compound & case & method & remark & result \\
\hline
bare amorphous InGaZnO$_4$ substrate & N atom (bonded to 2 C and Si, and to Zn of the surface) of intact adsorbed SiMe3(NMe2), coverage 0.86 per nm² & r²SCAN+rVV10 & one small patch, and a learned potential made the glass & min. N-C bond distance 1.48 Å; N-C bond length (max) 1.49 Å; interatomic distance between bonded N and Si atoms 1.83 Å; r(N_ads–Zn_surf) 2.07 Å; vertical distance above the highest heavy atom of the adsorbate-free surface 0.6 Å \\
hydroxylated monoclinic HfO2(-111), with 2.3 terminal OH and 2.3 bridging OH per nm² & N atom (in C8H21HfN2O; bonded to 2 C and Hf) of the adsorbed product of the step O-Hf(NEt2)3* + H2O → O-Hf(NEt2)2(OH)* + HNEt2 (earlier: Hf(NEt2)4 binds at O-H and loses NEt2 as HNEt2), coverage 0.76 per nm² & r²SCAN+rVV10 & the product may have lower forms & min. N-C bond distance 1.45 Å; N-C bond length (max) 1.46 Å; interatomic distance between bonded N and Hf atoms 2.05 Å; vertical distance above the highest heavy atom of the adsorbate-free surface 2.8 Å \\
Ru(0001)-p(2×2)-O (θ = 1/4, hcp sites) & N atom (bonded to 3 C, and to Ru of the surface; one of 2 alike) of intact adsorbed 1,3-dimethylimidazol-2-ylidene, coverage 0.99 per nm² & r²SCAN+rVV10 & a bond of the surface opens & min. N-C bond distance 1.43 Å; N-C bond length (max) 1.47 Å; r(N_ads–Ru_surf) 2.15 Å; vertical distance above the highest heavy atom of the adsorbate-free surface 0.9 Å \\
clean Si-Co-Si trilayer-terminated CoSi$_2$(111) & N atom (in C6H16NSi; bonded to 2 C and Si, and to Si of the surface) of reacted SiH3(NiPr2) (split into C6H16NSi (on Co and Si) and H (on Co and Si)), coverage 0.91 per nm² & r²SCAN+rVV10 & other products may be lower & min. N-C bond distance 1.51 Å; N-C bond length (max) 1.52 Å; interatomic distance between bonded N and Si atoms 1.85 Å; r(N_ads–Si_surf) 2.17 Å; vertical distance above the highest heavy atom of the adsorbate-free surface 2.3 Å \\
surface of dried amorphous SiO$_2$, with exposed Si atoms under strain and 1.4 free OH per square nanometre & N atom (bonded to 3 C, and to Si of the surface) of intact adsorbed NEt3, coverage 0.69 per nm² & r²SCAN+rVV10 & one small patch, and a learned potential made the glass; the surface is metastable, as it has a lower form & min. N-C bond distance 1.52 Å; N-C bond length (max) 1.53 Å; r(N_ads–Si_surf) 1.96 Å; vertical distance above the highest heavy atom of the adsorbate-free surface 0.4 Å \\
hydroxylated α-Al$_2$O$_3$ (0001) facet with bridge-bonded OH at a surface concentration of 15.3/nm² & N atom (in C4H12N2Zr; bonded to 2 C and Zr; accepting an H bond from O; one of 2 alike) of the adsorbed product of the step O-H* + O-Zr(NMe2)3* → (O)2Zr(NMe2)2* + HNMe2 (earlier: Zr(NMe2)4 binds at O-H and loses NMe2 as HNMe2), coverage 0.73 per nm² & r²SCAN+rVV10 & the product may have lower forms & min. N-C bond distance 1.44 Å; N-C bond length (max) 1.45 Å; interatomic distance between bonded N and Zr atoms 2.13 Å; H-bond distance as acceptor, measured to the H on the donor O 1.82 Å; vertical distance above the highest heavy atom of the adsorbate-free surface 2.5 Å \\
bare W(110) surface & N atom (bonded to 2 C and Hf, and to W of the surface; one of 3 alike) of intact adsorbed HfCp(NMe2)3, coverage 0.88 per nm² & r²SCAN+rVV10 & - & min. N-C bond distance 1.46 Å; N-C bond length (max) 1.47 Å; interatomic distance between bonded N and Hf atoms 2.21 Å; r(N_ads–W_surf) 2.28 Å; vertical distance above the highest heavy atom of the adsorbate-free surface 2.4 Å \\
bare Ir(111) surface & N atom (bonded to 2 C and Sn; one of 2 alike) of intact adsorbed Sn(NMe2)4, coverage 0.98 per nm² & r²SCAN+rVV10 & partly dissociated, with a bond stretched by over 18%; at best metastable, as a reacted form is lower & min. N-C bond distance 1.44 Å; N-C bond length (max) 1.45 Å; interatomic distance between bonded N and Sn atoms 2.08 Å; vertical distance above the highest heavy atom of the adsorbate-free surface 3.8 Å \\